With r²SCAN, we obtain for a neutral hafnium vacancy (VHf) in HfZrTi$_2$N$_4$ (P4/mmm, #123) (32-atom cell) a density of states within about 0.4 eV of the Fermi energy of 0.345 states/eV per atom.

With HSE12, we obtain for MgAuCuO$_4$ (Imma, #74) (remark: doubtful) a theoretical largest energy gap near the Fermi level of 1.955 eV.

With rev-vdW-DF2, we obtain for a sheet of Hf3Zr2S5Se5 (Cm) (2 layers) a valence band maximum below the vacuum level of 5.91 eV.

Calculations on substitutional antimony (SbAg) in hcp Ag (P6$_3$/mmc, #194) (5.56% Sb) with r²SCAN yield a cell parameter a of 2.925 angstrom, a lattice constant c of 4.784 angstrom, an average distance from the dopant site to its 12 nearest neighbors of 2.967 angstrom and a ΔV/V (per-atom volumes) of 2.204 %.